Computed values

| Formula | Space group | Case | Method | Remark | Result |
|---|---|---|---|---|---|
| Co5O8 | F-43m | - | r2SCAN | - | density ρ 5.57 g/cm^3; ΔE vs. competing phases 55 meV atom⁻¹; cohesive energy Ec 4.75 eV atom⁻¹; D(EF) 0.74 per eV per atom |
| LiNdS2 | P2_1/c | - | r2SCAN+rVV10 | - | density ρ 4.37 g/cm^3; ΔE vs. competing phases 7 meV atom⁻¹ |
| Y4Pt3Si | Pmm2 | - | r2SCAN | - | shear elastic modulus 31 GPa; Young's modulus of elasticity 85 GPa |
| Sm2FeIr3 | R-3m | - | r2SCAN | 4f moments left out | site magnetic moment (max.) 2.98 μ_B; Js 0.00 T; magnitude of the spin polarization at the Fermi level 0.00 %; lowest energy among non-FM spin configurations, referenced to FM -39 meV per magnetic atom |
| 2H-YCuO2(10-10) slab | - | - | the study of adsorption in HSE06 (starting from r2SCAN's structures) | - | hybrid-DFT (HSE06) adsorption energy for *H 0.96 eV |
| KPdGa2Ge | C222_1 | face: (0 1 0) | r2SCAN+rVV10, with faces that a learned potential relaxed and DFT didn't | - | formation energy of a 5 nm nanoparticle from MLIP-relaxed slabs (no DFT relaxation) -0.155 eV atom⁻¹ |
| LiInW2O8 | C2/c | - | r2SCAN | - | r2SCAN electronic dielectric constant 4.37 |
| Nb3W2Mo4 | P-3m1 | - | r2SCAN | - | shear elastic modulus 107 GPa; Young's modulus of elasticity 280 GPa |